Computed values

[r2SCAN+rVV10] Ca2S5Y2 (No. 36): ρ_calc = 3.25 g/cc, cohesive energy of the solid = 5.58 eV per atom
[GGA-PBE] Br6Cr2Cs3I3 (No. 160): largest local moment = 2.87 μB, saturation magnetic polarisation J_s = 0.00 T, magnetic energy difference ΔE = E_other − E_FM (lowest-energy other order) = -4.3 meV per magnetic atom
[r²SCAN] vanadium(V) oxide (V2O5) (No. 12): ρ_calc = 3.23 g/cc, ΔE vs. competing phases = 60 meV/atom, cohesive energy of the solid = 5.78 eV per atom; vs experiment: V2O5 (Pmmn): cohesive energy = 5.6292 eV per atom (0 K); V2O5 (shcherbinaite, Pmmn): density = 3.36 g/cm³ (synthetic)
[r2SCAN+rVV10] BrFeSc (No. 129): mean atomic volume = 20.4 Å^3/atom